Calculated properties

r2SCAN+rVV10 run on Hf(NEtMe)4 adsorbed on Si(100)-(2×1), with one F on each dimer atom, coverage 0.42 per nm², intact (remark: partly dissociated, with a bond stretched by over 18%; at best metastable, as a reacted form is lower in r2SCAN+rVV10) finished: shortest bond from adsorbate Hf to surface F = 2.24 Å, shortest bond from adsorbate N to surface Si = 1.85 Å, largest change in Hf-N bond length on adsorption = 0.406 Å, largest change in C-N bond length on adsorption = 0.052 Å, largest change in C-H bond length on adsorption = -0.016 Å